DFT results

CuNaS3Ti (space group Pnma) / r2SCAN + spin-orbit coupling (remark: The undoped crystal's own electrons and holes change the coefficient by 10 μV/K or more up to 10¹⁸ per cm³ at 300 K, up to 10²⁰ at 600 K and up to 10²⁰ at 900 K, and the second set's often at heavier doping and lower temperature too. Those values hang on the gap, and on giving electrons and holes the same relaxation time. r2SCAN usually makes a gap too narrow. HSE06 gives these bands a gap of 0.96 eV) / intrinsic carrier concentration ni at T = 300 K 4.6e+17 cm⁻³ / intrinsic carrier concentration ni at T = 600 K 1.8e+19 cm⁻³ / intrinsic carrier concentration ni at T = 900 K 7.4e+19 cm⁻³
cobalt sulfoantimonide (space group Pbca) / r2SCAN + spin-orbit coupling (remark: The undoped crystal's own electrons and holes change the coefficient by 10 μV/K or more up to 10¹⁹ per cm³ at 600 K and up to 10²⁰ at 900 K, and the second set's often at heavier doping and lower temperature too. Those values, of which some even have their sign reversed, hang on the gap, and on giving electrons and holes the same relaxation time. r2SCAN usually makes a gap too narrow. HSE06 gives these bands a gap of 1.32 eV) / intrinsic carrier concentration ni at T = 300 K 5.4e+14 cm⁻³ / intrinsic carrier concentration ni at T = 600 K 8.2e+17 cm⁻³ / intrinsic carrier concentration ni at T = 900 K 1.3e+19 cm⁻³
In2SiTe6 (space group C2/c) / r2SCAN + spin-orbit coupling (remark: The undoped crystal's own electrons and holes change the coefficient by 10 μV/K or more up to 10¹⁹ per cm³ at 900 K, and the second set's often at heavier doping and lower temperature too. Those values, of which some even have their sign reversed, hang on the gap, and on giving electrons and holes the same relaxation time. r2SCAN usually makes a gap too narrow. HSE06 gives these bands a gap of 1.22 eV) / intrinsic carrier concentration ni at T = 600 K 4.6e+16 cm⁻³ / intrinsic carrier concentration ni at T = 900 K 1.6e+18 cm⁻³
CuGaHg2Se4 (space group I-42m) / r2SCAN + spin-orbit coupling (remark: The undoped crystal's own electrons and holes change the coefficient by 10 μV/K or more up to 10¹⁹ per cm³ at 300 K, up to 10²⁰ at 600 K and up to 10²⁰ at 900 K, and the second set's often at heavier doping and lower temperature too. Those values, of which some even have their sign reversed, hang on the gap, and on giving electrons and holes the same relaxation time. r2SCAN can close a real gap) / intrinsic carrier concentration ni at T = 300 K 1.5e+18 cm⁻³ / intrinsic carrier concentration ni at T = 600 K 5.9e+18 cm⁻³ / intrinsic carrier concentration ni at T = 900 K 1.5e+19 cm⁻³
KSmTe2 (space group R-3m) / r2SCAN + spin-orbit coupling / intrinsic carrier concentration ni at T = 600 K 3.7e+14 cm⁻³ / intrinsic carrier concentration ni at T = 900 K 4.2e+16 cm⁻³
Li2CdSn (space group F-43m) / r2SCAN + spin-orbit coupling (remark: The undoped crystal's own electrons and holes change the coefficient by 10 μV/K or more up to 10²⁰ per cm³ at 300 K, up to 10²⁰ at 600 K and up to 10²⁰ at 900 K, and the second set's often at heavier doping and lower temperature too. Those values hang on the overlap, and on giving electrons and holes the same relaxation time. r2SCAN can close a real gap. HSE06 gives these bands no gap) / intrinsic carrier concentration ni at T = 300 K 6.6e+19 cm⁻³ / intrinsic carrier concentration ni at T = 600 K 9.6e+19 cm⁻³ / intrinsic carrier concentration ni at T = 900 K 1.4e+20 cm⁻³
AsSb3Sn2Zn2 (space group C2) / HSE06 + spin-orbit coupling / intrinsic carrier concentration ni at T = 300 K 1e+15 cm⁻³ / intrinsic carrier concentration ni at T = 600 K 1.8e+17 cm⁻³ / intrinsic carrier concentration ni at T = 900 K 1.6e+18 cm⁻³
HoSe2Tl (space group R-3m) / r2SCAN + spin-orbit coupling / intrinsic carrier concentration ni at T = 900 K 2.2e+16 cm⁻³
CuInTeS (space group Cc) / r2SCAN + spin-orbit coupling (remark: The undoped crystal's own electrons and holes change the coefficient by 10 μV/K or more up to 10¹⁸ per cm³ at 600 K and up to 10¹⁹ at 900 K, and the second set's often at heavier doping and lower temperature too. Those values, of which some even have their sign reversed, hang on the gap, and on giving electrons and holes the same relaxation time. r2SCAN usually makes a gap too narrow. HSE06 gives these bands a gap of 1.00 eV) / intrinsic carrier concentration ni at T = 300 K 1.1e+15 cm⁻³ / intrinsic carrier concentration ni at T = 600 K 2.3e+17 cm⁻³ / intrinsic carrier concentration ni at T = 900 K 2e+18 cm⁻³
Se2Sr (space group I4/mcm) / HSE06 + spin-orbit coupling / intrinsic carrier concentration ni at T = 900 K 1.2e+16 cm⁻³
Sr8Cu3In4N5 (space group Immm) / r2SCAN + spin-orbit coupling (remark: The undoped crystal's own electrons and holes change the coefficient by 10 μV/K or more up to 10²⁰ per cm³ at 300 K, up to 10²⁰ at 600 K and up to 10²¹ at 900 K, and the second set's often at heavier doping and lower temperature too. Those values, of which some even have their sign reversed, hang on the overlap, and on giving electrons and holes the same relaxation time. r2SCAN can close a real gap) / intrinsic carrier concentration ni at T = 300 K 1.5e+21 cm⁻³ / intrinsic carrier concentration ni at T = 600 K 1.6e+21 cm⁻³ / intrinsic carrier concentration ni at T = 900 K 1.6e+21 cm⁻³
CaSb2Zn2 (space group P-3m1) / HSE06 + spin-orbit coupling / intrinsic carrier concentration ni at T = 300 K 2.4e+16 cm⁻³ / intrinsic carrier concentration ni at T = 600 K 1.3e+18 cm⁻³ / intrinsic carrier concentration ni at T = 900 K 7.1e+18 cm⁻³